Simulation summary

tetragonal PtCu4Au2 (No. 139) by r2SCAN → mean Bader charge on platinum atoms -0.55 e, mean Bader charge on copper atoms 0.33 e, mean Bader charge on gold atoms -0.39 e